First-principles data

CeNi2Si2 (I4/mmm) was studied in r2SCAN meta-GGA, where its Ni-site V_zz equals 0.51 ×10²¹ V/m², its asymmetry parameter of the electric field gradient at Ni equals 0.00, its magnitude of the Ni quadrupole coupling constant equals 2.02 MHz, its highest nuclear quadrupole resonance frequency of nickel equals 1.01 MHz, its Si-site V_zz equals 2.51 ×10²¹ V/m² and its asymmetry parameter of the electric field gradient at Si equals 0.00.
Within r2SCAN meta-GGA, La2MgAg3In4 (P-4m2) is found to have a density of electronic states at ε_F of 0.58 per eV per atom.
Within r2SCAN meta-GGA, YPdGa6 (P4/mmm) is found to have a density of electronic states at ε_F of 0.27 per eV per atom.
Measurements on S (Fddd) find a refractive index of 2.038 (native sulphur). Measurements on S (α, orthorhombic, Fddd) find a refractive index of 2.0377 (at 589 nm, orthorhombic). S (P3_121) was studied in r2SCAN+rVV10 shifted to the HSE06 gap, where its n(E ⊥ c) at 589 nm equals 2.19 and its c-axis refractive index at 589 nm equals 2.91.